Calculated properties

gas-phase reaction Zr(NiPr2)(OMe)3 → Zr(NHiPr)(OMe)3 + propene by CCSD(T)//PBE0-D3(BJ) (remark: not checked against measurements) => reaction enthalpy at 298 K 70.6 kJ/mol
gas-phase oxidative addition Rh(EtCp) + SiH4 → RhH(EtCp)(SiH3) by PBE0-D3(BJ)//ωB97X-D3(BJ) (remark: the same calculation in ωB97M-V missed its lab check on transition metals' reaction enthalpies) => enthalpy of reaction at 298 K -208.3 kJ/mol
gas-phase reaction PtF3 → PtF2 + F by CCSD(T)//PBE0-D3(BJ) (remark: not checked against measurements; spin-orbit coupling is treated only roughly) => reaction enthalpy at 298 K 206.5 kJ/mol
gas-phase reaction Al(C2H5)2(CH3) → Al(C2H5)2 + CH3 by CCSD(T)//PBE0-D3(BJ) (remark: not checked against measurements) => reaction enthalpy at 298 K 343.1 kJ/mol
the gas-phase protolysis Cu(Me-amd) + N2H4 → Cu(NH2NH) + HMe-amd, HMe-amd: N,N'-dimethylacetamidine, Me-amd: N,N'-dimethylacetamidinate by r2SCAN-D4//ωB97X-D3(BJ) (remark: the same calculation in ωB97M-V missed its lab check on transition metals' reaction enthalpies) => enthalpy of reaction at 298 K 47.8 kJ/mol
the gas-phase ligand exchange Ga(CH3)3 + SiH(CH3)3 → GaH(CH3)2 + Si(CH3)4 by CCSD(T)//ωB97X-D3(BJ) (remark: not checked against measurements) => enthalpy of reaction at 298 K -9.6 kJ/mol
the gas-phase reaction Al(C2H5)I2 → AlHI2 + C2H4 by r2SCAN+rVV10//PBE0-D3(BJ) (remark: the same calculation in ωB97M-V missed its lab check) => reaction enthalpy at 298 K 140.0 kJ/mol
gas-phase reaction Al(CH3CH(CH2)CH3)3 → Al(CH3CH(CH2)CH3)2 + CH3CH(CH2)CH3 by CCSD(T)//PBE0-D3(BJ) (remark: not checked against measurements) => reaction enthalpy at 298 K 331.3 kJ/mol
vapor-phase conversion of WF6 and Al(CH3)3 into W(CH3)F5 and Al(CH3)2F by exchange of ligands by PBE0-D3(BJ)//ωB97X-D3(BJ) (remark: not checked against measurements) => enthalpy of reaction at 298 K -26.2 kJ/mol
the gas-phase reaction SiH3OCH3 → SiH3O + CH3 by ωB97M(2)//PBE0-D3(BJ) (remark: not checked against measurements) => reaction enthalpy at 298 K 394.2 kJ/mol
gas-phase reaction Al(CH3CH(CH2)CH3)2(N(CH3)2) → Al(CH3CH(CH2)CH3)(N(CH3)2) + CH3CH(CH2)CH3 by r2SCAN+rVV10//PBE0-D3(BJ) (remark: not checked against measurements) => reaction enthalpy at 298 K 301.2 kJ/mol
vapor-phase conversion of TiBr4 and SiH(CH3)3 into TiHBr3 and SiBr(CH3)3 by exchange of ligands by PBE0-D3(BJ)//ωB97X-D3(BJ) (remark: not checked against measurements) => enthalpy of reaction at 298 K 65.9 kJ/mol
vapor-phase conversion of MoI4 and SiH2Cl2 into MoClI3 and SiH2ClI by exchange of ligands by CCSD(T)//ωB97X-D3(BJ) (remark: not checked against measurements) => enthalpy of reaction at 298 K 32.8 kJ/mol
gas-phase reaction TaCl4 → TaCl3 + Cl by PBE0-D3(BJ) (remark: a ground state's spin is unsure) => reaction enthalpy at 298 K 430.7 kJ/mol, ΔS_reaction (T = 298 K, P = 1 bar) 125 J/(mol K)
gas-phase ligand exchange Cu(iPr-amd) + Al(CH3)3 → Cu(CH3) + Al(iPr-amd)(CH3)2, iPr-amd: N,N'-diisopropylacetamidinate by ωB97M-V//ωB97X-D3(BJ) (remark: not checked against measurements) => enthalpy of reaction at 298 K -123.4 kJ/mol, reaction Gibbs energy ΔrG at 100 °C and 1 bar -113.3 kJ/mol, reaction Gibbs energy ΔrG at 200 °C and 1 bar -110.9 kJ/mol, reaction Gibbs energy ΔrG at 300 °C and 1 bar -108.6 kJ/mol, reaction Gibbs energy ΔrG at 400 °C and 1 bar -106.3 kJ/mol
vapor-phase conversion of IrF6 and Al(CH3)2Cl into IrClF5 and Al(CH3)2F by exchange of ligands by r2SCAN-D4//ωB97X-D3(BJ) (remark: not checked against measurements; strong spin-orbit coupling is left out) => enthalpy of reaction at 298 K -56.1 kJ/mol
the gas-phase reaction Al(C2H5)2(dmap) → AlH(C2H5)(dmap) + C2H4, dmap: 1-dimethylamino-2-propoxide by r2SCAN-D4//PBE0-D3(BJ) (remark: the same calculation in ωB97M-V missed its lab check) => reaction enthalpy at 298 K 124.0 kJ/mol
the gas-phase abstraction Al(CH3CH(CH3)O)(CH3)2 + OH → Al(CH3CH(CH3)O)(CH2)(CH3) + H2O by PBE0-D3(BJ)//ωB97X-D3(BJ) => enthalpy of reaction at 298 K -75.3 kJ/mol
bimolecular oxidative-addition reaction between RuCl2(CO)2(g) and Si2H6(g) producing Ru(SiH3)2Cl2(CO)2(g) by ωB97M-V//ωB97X-D3(BJ) (remark: this method missed its lab check on transition metals' reaction enthalpies; a species has a lower, rearranged form; the path may end in a higher isomer of the product; a species is a high-lying triplet, not what would really form) => enthalpy of reaction at 298 K 18.1 kJ/mol, reaction Gibbs energy ΔrG at 100 °C and 1 bar 71.1 kJ/mol, reaction Gibbs energy ΔrG at 200 °C and 1 bar 86.3 kJ/mol, reaction Gibbs energy ΔrG at 300 °C and 1 bar 101.3 kJ/mol, reaction Gibbs energy ΔrG at 400 °C and 1 bar 116.3 kJ/mol
the gas-phase reaction PtO → Pt + O by ωB97M-V//PBE0-D3(BJ) (remark: not checked against measurements; spin-orbit coupling is treated only roughly; a ground state's spin is unsure) => reaction enthalpy at 298 K 324.6 kJ/mol
gas-phase addition MoO2(acac)2 + H2 → MoH(O)(acac)2(OH), acac: acetylacetonate by PBE0-D3(BJ)//ωB97X-D3(BJ) (remark: not checked against measurements) => enthalpy of reaction at 298 K 76.9 kJ/mol
gas-phase reaction Bi(OMe)3 + NH3 → Bi(NH2)(OMe)2 + MeOH by ωB97M(2)//PBE0-D3(BJ) (remark: not checked against measurements) => reaction enthalpy at 298 K 35.5 kJ/mol
gas-phase oxidative addition Rh(C2H4)(acac) + CH3CH2I → Rh(C2H4)(C2H5)(acac)I, acac: acetylacetonate by PBE0-D3(BJ)//ωB97X-D3(BJ) (remark: the same calculation in ωB97M-V missed its lab check on transition metals' reaction enthalpies) => enthalpy of reaction at 298 K -145.8 kJ/mol
gas-phase addition of BH3 to VOCl3 to form VH(BH2O)Cl3 by PBE0-D3(BJ)//ωB97X-D3(BJ) (remark: not checked against measurements) => enthalpy of reaction at 298 K -35.3 kJ/mol
gas-phase reaction cyclo[CH2CHCHCH2CHCHCHCH] → cyclo[CCCH2CHCHCH2CHCH] + H2 by RPBE//PBE0-D3(BJ) (remark: not checked against measurements) => reaction enthalpy at 298 K 200.4 kJ/mol
gas-phase reaction GeH3(SMe) → GeH2 + MeSH by ωB97M-V//PBE0-D3(BJ) (remark: not checked against measurements) => reaction enthalpy at 298 K 180.1 kJ/mol, G(products) − G(reactants) at 298 K and 1 bar 135 kJ/mol, G(products) − G(reactants) at 500 K and 1 bar 104 kJ/mol, G(products) − G(reactants) at 700 K and 1 bar 74 kJ/mol
gas-phase reaction Sc(N(CH3)2)3 → Sc(N(CH3)2)2 + N(CH3)2 by rev-vdW-DF2//PBE0-D3(BJ) (remark: not checked against measurements) => reaction enthalpy at 298 K 340.0 kJ/mol
gas-phase reaction HfCl3(NEt2) → HfHCl3 + EtN=CHMe by CCSD(T)//PBE0-D3(BJ) (remark: not checked against measurements) => reaction enthalpy at 298 K 217.1 kJ/mol
bimolecular oxidative-addition reaction between Ni(PF3)3(g) and NH3(g) producing NiH(NH2)(PF3)3(g) by PW6B95-D3(BJ)//ωB97X-D3(BJ) (remark: the same calculation in ωB97M-V missed its lab check on transition metals' reaction enthalpies; a species has a lower, rearranged form; a species is a high-lying triplet, not what would really form) => enthalpy of reaction at 298 K 181.4 kJ/mol
gas-phase reaction TiHBr3 → TiBr2 + HBr by ωB97M(2)//PBE0-D3(BJ) (remark: not checked against measurements) => reaction enthalpy at 298 K 219.9 kJ/mol
gas-phase reaction CH3CH(OH)CH2NCH2 → CH3C(CH2)OH + CH2NH by RPBE//PBE0-D3(BJ) (remark: not checked against measurements) => reaction enthalpy at 298 K 30.6 kJ/mol
gas-phase reaction Pd(iPr-amd)2 + H2O → Pd(OH)(iPr-amd) + HiPr-amd, iPr-amd: N,N'-diisopropylacetamidinato by PBE0-D3(BJ) (remark: not checked against measurements) => reaction enthalpy at 298 K 110.8 kJ/mol, entropy of reaction, ΔS_rxn (T = 298 K, P = 1 bar) 72 J/(mol K)